Calculated properties

| Crystal | Space group | System | Functional | Remark | Result |
|---|---|---|---|---|---|
| HgZnTe2 | R3m | temperature: 300, mass of: Hg, mass: 112.4 | Boltzmann equation in r2SCAN, with Hg's mass set to 112.4 | - | κl,avg (300 K, BTE, r2SCAN, mass of one element modified) 1.97 W/mK; largest eigenvalue of κ_lat (r2SCAN, phonon BTE, T = 300 K, one element's mass altered) 2.06 W/mK; lowest directional κL at 300 K (r2SCAN, phonon BTE, mass of one element altered) 1.80 W/mK; lattice thermal conductivity anisotropy κ_max/κ_min at 300 K with one element's mass changed (BTE, r2SCAN) 1.15; orientationally averaged lattice thermal conductivity κl at 300 K with monoisotopic elements and mass substitution on one species (Peierls–Boltzmann equation, r2SCAN) 1.99 W/mK; average phonon linewidth-to-frequency ratio at 300 K from the r2SCAN Boltzmann transport equation with the mass of one element modified 4.49 % |
| Ra3La(BO3)3 | R-3 | temperature: 300, mass of: Ra, mass: 137.3 | Boltzmann equation in r2SCAN, with Ra's mass set to 137.3 | - | κl,avg (300 K, BTE, r2SCAN, mass of one element modified) 1.03 W/mK; largest eigenvalue of κ_lat (r2SCAN, phonon BTE, T = 300 K, one element's mass altered) 1.11 W/mK; lowest directional κL at 300 K (r2SCAN, phonon BTE, mass of one element altered) 1.00 W/mK; lattice thermal conductivity anisotropy κ_max/κ_min at 300 K with one element's mass changed (BTE, r2SCAN) 1.11; orientationally averaged lattice thermal conductivity κl at 300 K with monoisotopic elements and mass substitution on one species (Peierls–Boltzmann equation, r2SCAN) 1.04 W/mK; average phonon linewidth-to-frequency ratio at 300 K from the r2SCAN Boltzmann transport equation with the mass of one element modified 4.90 % |
| ordered Ga0.5Al0.5BO3 | R-3 | temperature: 300, grain: 20, mass of: Ga, mass: 27.0 | Boltzmann equation in r2SCAN, with Ga's mass set to 27 | - | κl,avg (300 K, BTE, r2SCAN, mass of one element modified) 33.63 W/mK; largest eigenvalue of κ_lat (r2SCAN, phonon BTE, T = 300 K, one element's mass altered) 34.36 W/mK; lowest directional κL at 300 K (r2SCAN, phonon BTE, mass of one element altered) 32.17 W/mK; lattice thermal conductivity anisotropy κ_max/κ_min at 300 K with one element's mass changed (BTE, r2SCAN) 1.07; orientationally averaged lattice thermal conductivity κl at 300 K with monoisotopic elements and mass substitution on one species (Peierls–Boltzmann equation, r2SCAN) 34.21 W/mK; average phonon linewidth-to-frequency ratio at 300 K from the r2SCAN Boltzmann transport equation with the mass of one element modified 0.66 % |
| TiTaRu4AlSi | P4/mmm | temperature: 300, mass of: Ta, mass: 145.0 | Boltzmann equation in r2SCAN, with Ta's mass set to 145 | without scattering by electrons | κl,avg (300 K, BTE, r2SCAN, mass of one element modified) 18.18 W/mK; largest eigenvalue of κ_lat (r2SCAN, phonon BTE, T = 300 K, one element's mass altered) 18.29 W/mK; lowest directional κL at 300 K (r2SCAN, phonon BTE, mass of one element altered) 17.97 W/mK; lattice thermal conductivity anisotropy κ_max/κ_min at 300 K with one element's mass changed (BTE, r2SCAN) 1.02; orientationally averaged lattice thermal conductivity κl at 300 K with monoisotopic elements and mass substitution on one species (Peierls–Boltzmann equation, r2SCAN) 20.61 W/mK; r2SCAN phonon thermal conductivity in the a direction at 300 K from Boltzmann transport theory with one element's mass artificially altered 18.29 W/mK |
| AgScV2Te4 | P2_1/m | temperature: 300, mass of: Sc, mass: 175.0 | Boltzmann equation in r2SCAN, with Sc's mass set to 175 | without scattering by spins | κl,avg (300 K, BTE, r2SCAN, mass of one element modified) 0.73 W/mK; largest eigenvalue of κ_lat (r2SCAN, phonon BTE, T = 300 K, one element's mass altered) 0.91 W/mK; lowest directional κL at 300 K (r2SCAN, phonon BTE, mass of one element altered) 0.51 W/mK; lattice thermal conductivity anisotropy κ_max/κ_min at 300 K with one element's mass changed (BTE, r2SCAN) 1.79; orientationally averaged lattice thermal conductivity κl at 300 K with monoisotopic elements and mass substitution on one species (Peierls–Boltzmann equation, r2SCAN) 0.73 W/mK; r2SCAN phonon thermal conductivity in the a direction at 300 K from Boltzmann transport theory with one element's mass artificially altered 0.75 W/mK |
| magnesiochromite (MgCr2O4) | - | temperature: 300, mass of: Cr, mass: 27.0 | Boltzmann equation in r2SCAN, with Cr's mass set to 27 | without scattering by spins | κl,avg (300 K, BTE, r2SCAN, mass of one element modified) 62.70 W/mK; largest eigenvalue of κ_lat (r2SCAN, phonon BTE, T = 300 K, one element's mass altered) 62.70 W/mK; lowest directional κL at 300 K (r2SCAN, phonon BTE, mass of one element altered) 62.70 W/mK; lattice thermal conductivity anisotropy κ_max/κ_min at 300 K with one element's mass changed (BTE, r2SCAN) 1.00; orientationally averaged lattice thermal conductivity κl at 300 K with monoisotopic elements and mass substitution on one species (Peierls–Boltzmann equation, r2SCAN) 64.32 W/mK; r2SCAN phonon thermal conductivity in the a direction at 300 K from Boltzmann transport theory with one element's mass artificially altered 62.70 W/mK |
| Mg3VS4 | R-3m | temperature: 300, mass of: V, mass: 24.3 | Boltzmann equation in r2SCAN+rVV10, with V's mass set to 24.3 | without scattering by spins | κl,avg (300 K, BTE, r2SCAN, mass of one element modified) 14.50 W/mK; largest eigenvalue of κ_lat (r2SCAN, phonon BTE, T = 300 K, one element's mass altered) 14.81 W/mK; lowest directional κL at 300 K (r2SCAN, phonon BTE, mass of one element altered) 13.90 W/mK; lattice thermal conductivity anisotropy κ_max/κ_min at 300 K with one element's mass changed (BTE, r2SCAN) 1.07; orientationally averaged lattice thermal conductivity κl at 300 K with monoisotopic elements and mass substitution on one species (Peierls–Boltzmann equation, r2SCAN) 15.14 W/mK; r2SCAN phonon thermal conductivity in the a direction at 300 K from Boltzmann transport theory with one element's mass artificially altered 14.81 W/mK |
| AlWO4 | C2/m | temperature: 300, mass of: W, mass: 27.0 | Boltzmann equation in r2SCAN, with W's mass set to 27 | - | κl,avg (300 K, BTE, r2SCAN, mass of one element modified) 42.49 W/mK; largest eigenvalue of κ_lat (r2SCAN, phonon BTE, T = 300 K, one element's mass altered) 52.04 W/mK; lowest directional κL at 300 K (r2SCAN, phonon BTE, mass of one element altered) 30.41 W/mK; lattice thermal conductivity anisotropy κ_max/κ_min at 300 K with one element's mass changed (BTE, r2SCAN) 1.71; orientationally averaged lattice thermal conductivity κl at 300 K with monoisotopic elements and mass substitution on one species (Peierls–Boltzmann equation, r2SCAN) 42.64 W/mK; average phonon linewidth-to-frequency ratio at 300 K from the r2SCAN Boltzmann transport equation with the mass of one element modified 0.68 % |
| AlMoO4 | C2/m | temperature: 300, mass of: Mo, mass: 183.8 | Boltzmann equation in r2SCAN, with Mo's mass set to 183.8 | - | κl,avg (300 K, BTE, r2SCAN, mass of one element modified) 25.30 W/mK; largest eigenvalue of κ_lat (r2SCAN, phonon BTE, T = 300 K, one element's mass altered) 35.02 W/mK; lowest directional κL at 300 K (r2SCAN, phonon BTE, mass of one element altered) 14.53 W/mK; lattice thermal conductivity anisotropy κ_max/κ_min at 300 K with one element's mass changed (BTE, r2SCAN) 2.41; orientationally averaged lattice thermal conductivity κl at 300 K with monoisotopic elements and mass substitution on one species (Peierls–Boltzmann equation, r2SCAN) 26.84 W/mK; average phonon linewidth-to-frequency ratio at 300 K from the r2SCAN Boltzmann transport equation with the mass of one element modified 1.05 % |
| NaLaO2 | I41/amd | temperature: 300, mass of: Na, mass: 133.0 | Boltzmann equation in r2SCAN+rVV10, with Na's mass set to 133 | - | κl,avg (300 K, BTE, r2SCAN, mass of one element modified) 3.57 W/mK; largest eigenvalue of κ_lat (r2SCAN, phonon BTE, T = 300 K, one element's mass altered) 3.58 W/mK; lowest directional κL at 300 K (r2SCAN, phonon BTE, mass of one element altered) 3.56 W/mK; lattice thermal conductivity anisotropy κ_max/κ_min at 300 K with one element's mass changed (BTE, r2SCAN) 1.01; orientationally averaged lattice thermal conductivity κl at 300 K with monoisotopic elements and mass substitution on one species (Peierls–Boltzmann equation, r2SCAN) 3.57 W/mK; average phonon linewidth-to-frequency ratio at 300 K from the r2SCAN Boltzmann transport equation with the mass of one element modified 4.80 % |
| Sr4Ga8Ge15 | R3 | temperature: 300, mass of: Ga, mass: 27.0 | Boltzmann equation in r2SCAN+rVV10, with Ga's mass set to 27 | - | κl,avg (300 K, BTE, r2SCAN, mass of one element modified) 0.40 W/mK; largest eigenvalue of κ_lat (r2SCAN, phonon BTE, T = 300 K, one element's mass altered) 0.42 W/mK; lowest directional κL at 300 K (r2SCAN, phonon BTE, mass of one element altered) 0.39 W/mK; lattice thermal conductivity anisotropy κ_max/κ_min at 300 K with one element's mass changed (BTE, r2SCAN) 1.09; orientationally averaged lattice thermal conductivity κl at 300 K with monoisotopic elements and mass substitution on one species (Peierls–Boltzmann equation, r2SCAN) 0.40 W/mK; average phonon linewidth-to-frequency ratio at 300 K from the r2SCAN Boltzmann transport equation with the mass of one element modified 5.00 % |
| Al2SiO5 | I41/amd | temperature: 300, mass of: O, mass: 8.0 | Boltzmann equation in r2SCAN, with O's mass set to 8 | - | κl,avg (300 K, BTE, r2SCAN, mass of one element modified) 22.45 W/mK; largest eigenvalue of κ_lat (r2SCAN, phonon BTE, T = 300 K, one element's mass altered) 28.18 W/mK; lowest directional κL at 300 K (r2SCAN, phonon BTE, mass of one element altered) 10.99 W/mK; lattice thermal conductivity anisotropy κ_max/κ_min at 300 K with one element's mass changed (BTE, r2SCAN) 2.56; orientationally averaged lattice thermal conductivity κl at 300 K with monoisotopic elements and mass substitution on one species (Peierls–Boltzmann equation, r2SCAN) 22.49 W/mK; average phonon linewidth-to-frequency ratio at 300 K from the r2SCAN Boltzmann transport equation with the mass of one element modified 1.56 % |
| ScBeCF | R-3m | temperature: 300, mass of: F, mass: 1.0 | Boltzmann equation in r2SCAN+rVV10, with F's mass set to 1 | - | κl,avg (300 K, BTE, r2SCAN, mass of one element modified) 29.36 W/mK; orientationally averaged lattice thermal conductivity κl at 300 K with monoisotopic elements and mass substitution on one species (Peierls–Boltzmann equation, r2SCAN) 29.37 W/mK; average phonon linewidth-to-frequency ratio at 300 K from the r2SCAN Boltzmann transport equation with the mass of one element modified 1.00 %; coherence fraction κC/(κP + κC) at 300 K from r2SCAN BTE calculations with one element's mass modified 0.52 %; four-phonon contribution to the total scattering rate of heat-carrying phonons at 300 K with one element's mass modified (BTE, r2SCAN) 1.7 %; phonon mean free path at 50% cumulative lattice thermal conductivity at 300 K (BTE, r2SCAN, one element's mass changed) 60.2 nm |
| AgHg2GaTe4 | I-42m | temperature: 300, mass of: Hg, mass: 108.0 | Boltzmann equation in r2SCAN+rVV10, with Hg's mass set to 108 | - | κl,avg (300 K, BTE, r2SCAN, mass of one element modified) 0.70 W/mK; largest eigenvalue of κ_lat (r2SCAN, phonon BTE, T = 300 K, one element's mass altered) 0.74 W/mK; lowest directional κL at 300 K (r2SCAN, phonon BTE, mass of one element altered) 0.62 W/mK; lattice thermal conductivity anisotropy κ_max/κ_min at 300 K with one element's mass changed (BTE, r2SCAN) 1.19; orientationally averaged lattice thermal conductivity κl at 300 K with monoisotopic elements and mass substitution on one species (Peierls–Boltzmann equation, r2SCAN) 0.71 W/mK; average phonon linewidth-to-frequency ratio at 300 K from the r2SCAN Boltzmann transport equation with the mass of one element modified 7.09 % |
| ZnGa2SnN4 | I-4 | temperature: 300, mass of: Sn, mass: 70.0 | Boltzmann equation in r2SCAN, with Sn's mass set to 70 | - | κl,avg (300 K, BTE, r2SCAN, mass of one element modified) 72.44 W/mK; largest eigenvalue of κ_lat (r2SCAN, phonon BTE, T = 300 K, one element's mass altered) 73.01 W/mK; lowest directional κL at 300 K (r2SCAN, phonon BTE, mass of one element altered) 72.16 W/mK; lattice thermal conductivity anisotropy κ_max/κ_min at 300 K with one element's mass changed (BTE, r2SCAN) 1.01; orientationally averaged lattice thermal conductivity κl at 300 K with monoisotopic elements and mass substitution on one species (Peierls–Boltzmann equation, r2SCAN) 78.64 W/mK; average phonon linewidth-to-frequency ratio at 300 K from the r2SCAN Boltzmann transport equation with the mass of one element modified 0.38 % |
| ZnSi2Te | R3m | temperature: 300, mass of: Si, mass: 9.0 | Boltzmann equation in r2SCAN+rVV10, with Si's mass set to 9 | - | κl,avg (300 K, BTE, r2SCAN, mass of one element modified) 32.20 W/mK; largest eigenvalue of κ_lat (r2SCAN, phonon BTE, T = 300 K, one element's mass altered) 38.98 W/mK; lowest directional κL at 300 K (r2SCAN, phonon BTE, mass of one element altered) 18.66 W/mK; lattice thermal conductivity anisotropy κ_max/κ_min at 300 K with one element's mass changed (BTE, r2SCAN) 2.09; orientationally averaged lattice thermal conductivity κl at 300 K with monoisotopic elements and mass substitution on one species (Peierls–Boltzmann equation, r2SCAN) 35.34 W/mK; average phonon linewidth-to-frequency ratio at 300 K from the r2SCAN Boltzmann transport equation with the mass of one element modified 0.54 % |
| calcite-type GaBO3 | - | temperature: 300, mass of: Ga, mass: 27.0 | Boltzmann equation in r2SCAN, with Ga's mass set to 27 | - | κl,avg (300 K, BTE, r2SCAN, mass of one element modified) 28.05 W/mK; largest eigenvalue of κ_lat (r2SCAN, phonon BTE, T = 300 K, one element's mass altered) 28.47 W/mK; lowest directional κL at 300 K (r2SCAN, phonon BTE, mass of one element altered) 27.84 W/mK; lattice thermal conductivity anisotropy κ_max/κ_min at 300 K with one element's mass changed (BTE, r2SCAN) 1.02; orientationally averaged lattice thermal conductivity κl at 300 K with monoisotopic elements and mass substitution on one species (Peierls–Boltzmann equation, r2SCAN) 28.56 W/mK; average phonon linewidth-to-frequency ratio at 300 K from the r2SCAN Boltzmann transport equation with the mass of one element modified 0.78 % |
| Mg2VO3 | I4/mmm | temperature: 300, mass of: V, mass: 24.3 | Boltzmann equation in r2SCAN, with V's mass set to 24.3 | without scattering by spins | κl,avg (300 K, BTE, r2SCAN, mass of one element modified) 34.25 W/mK; largest eigenvalue of κ_lat (r2SCAN, phonon BTE, T = 300 K, one element's mass altered) 38.96 W/mK; lowest directional κL at 300 K (r2SCAN, phonon BTE, mass of one element altered) 24.82 W/mK; lattice thermal conductivity anisotropy κ_max/κ_min at 300 K with one element's mass changed (BTE, r2SCAN) 1.57; orientationally averaged lattice thermal conductivity κl at 300 K with monoisotopic elements and mass substitution on one species (Peierls–Boltzmann equation, r2SCAN) 36.31 W/mK; r2SCAN phonon thermal conductivity in the a direction at 300 K from Boltzmann transport theory with one element's mass artificially altered 38.96 W/mK |
| CoBO3 | R-3c | temperature: 300, mass of: Co, mass: 27.0 | Boltzmann equation in r2SCAN, with Co's mass set to 27 | - | κl,avg (300 K, BTE, r2SCAN, mass of one element modified) 79.64 W/mK; largest eigenvalue of κ_lat (r2SCAN, phonon BTE, T = 300 K, one element's mass altered) 80.19 W/mK; lowest directional κL at 300 K (r2SCAN, phonon BTE, mass of one element altered) 78.55 W/mK; lattice thermal conductivity anisotropy κ_max/κ_min at 300 K with one element's mass changed (BTE, r2SCAN) 1.02; orientationally averaged lattice thermal conductivity κl at 300 K with monoisotopic elements and mass substitution on one species (Peierls–Boltzmann equation, r2SCAN) 81.38 W/mK; average phonon linewidth-to-frequency ratio at 300 K from the r2SCAN Boltzmann transport equation with the mass of one element modified 0.30 % |
| RaLa2Al2O7 | I4/mmm | temperature: 300, mass of: Ra, mass: 87.6 | Boltzmann equation in r2SCAN, with Ra's mass set to 87.6 | - | κl,avg (300 K, BTE, r2SCAN, mass of one element modified) 5.50 W/mK; largest eigenvalue of κ_lat (r2SCAN, phonon BTE, T = 300 K, one element's mass altered) 5.69 W/mK; lowest directional κL at 300 K (r2SCAN, phonon BTE, mass of one element altered) 5.14 W/mK; lattice thermal conductivity anisotropy κ_max/κ_min at 300 K with one element's mass changed (BTE, r2SCAN) 1.11; orientationally averaged lattice thermal conductivity κl at 300 K with monoisotopic elements and mass substitution on one species (Peierls–Boltzmann equation, r2SCAN) 5.51 W/mK; average phonon linewidth-to-frequency ratio at 300 K from the r2SCAN Boltzmann transport equation with the mass of one element modified 3.46 % |
| sulvanite-type Cu3VTe4 | - | temperature: 300, mass of: V, mass: 180.9 | Boltzmann equation in r2SCAN, with V's mass set to 180.9 | - | κl,avg (300 K, BTE, r2SCAN, mass of one element modified) 5.81 W/mK; largest eigenvalue of κ_lat (r2SCAN, phonon BTE, T = 300 K, one element's mass altered) 5.81 W/mK; lowest directional κL at 300 K (r2SCAN, phonon BTE, mass of one element altered) 5.81 W/mK; lattice thermal conductivity anisotropy κ_max/κ_min at 300 K with one element's mass changed (BTE, r2SCAN) 1.00; orientationally averaged lattice thermal conductivity κl at 300 K with monoisotopic elements and mass substitution on one species (Peierls–Boltzmann equation, r2SCAN) 5.88 W/mK; average phonon linewidth-to-frequency ratio at 300 K from the r2SCAN Boltzmann transport equation with the mass of one element modified 1.11 % |
| CuPd2O3 | Cccm | temperature: 300, mass of: Pd, mass: 195.1 | Boltzmann equation in r2SCAN+rVV10, with Pd's mass set to 195.1 | without scattering by spins | κl,avg (300 K, BTE, r2SCAN, mass of one element modified) 44.70 W/mK; largest eigenvalue of κ_lat (r2SCAN, phonon BTE, T = 300 K, one element's mass altered) 50.60 W/mK; lowest directional κL at 300 K (r2SCAN, phonon BTE, mass of one element altered) 34.37 W/mK; lattice thermal conductivity anisotropy κ_max/κ_min at 300 K with one element's mass changed (BTE, r2SCAN) 1.47; orientationally averaged lattice thermal conductivity κl at 300 K with monoisotopic elements and mass substitution on one species (Peierls–Boltzmann equation, r2SCAN) 49.15 W/mK; r2SCAN phonon thermal conductivity in the a direction at 300 K from Boltzmann transport theory with one element's mass artificially altered 34.37 W/mK |
| ordered Ga0.75Al1.25O3 | R3 | temperature: 300, mass of: Ga, mass: 27.0 | Boltzmann equation in r2SCAN, with Ga's mass set to 27 | - | κl,avg (300 K, BTE, r2SCAN, mass of one element modified) 21.31 W/mK; largest eigenvalue of κ_lat (r2SCAN, phonon BTE, T = 300 K, one element's mass altered) 23.42 W/mK; lowest directional κL at 300 K (r2SCAN, phonon BTE, mass of one element altered) 20.26 W/mK; lattice thermal conductivity anisotropy κ_max/κ_min at 300 K with one element's mass changed (BTE, r2SCAN) 1.16; orientationally averaged lattice thermal conductivity κl at 300 K with monoisotopic elements and mass substitution on one species (Peierls–Boltzmann equation, r2SCAN) 21.37 W/mK; average phonon linewidth-to-frequency ratio at 300 K from the r2SCAN Boltzmann transport equation with the mass of one element modified 1.00 % |
| Ge6W8Mo3As6Te5Se2S15 | P3 | temperature: 300, mass of: Se, mass: 32.1 | Boltzmann equation in r2SCAN+rVV10, with Se's mass set to 32.1 | - | κl,avg (300 K, BTE, r2SCAN, mass of one element modified) 31.77 W/mK; orientationally averaged lattice thermal conductivity κl at 300 K with monoisotopic elements and mass substitution on one species (Peierls–Boltzmann equation, r2SCAN) 39.11 W/mK; average phonon linewidth-to-frequency ratio at 300 K from the r2SCAN Boltzmann transport equation with the mass of one element modified 0.31 %; coherence fraction κC/(κP + κC) at 300 K from r2SCAN BTE calculations with one element's mass modified 2.10 %; four-phonon contribution to the total scattering rate of heat-carrying phonons at 300 K with one element's mass modified (BTE, r2SCAN) 7.6 %; phonon mean free path at 50% cumulative lattice thermal conductivity at 300 K (BTE, r2SCAN, one element's mass changed) 206.6 nm |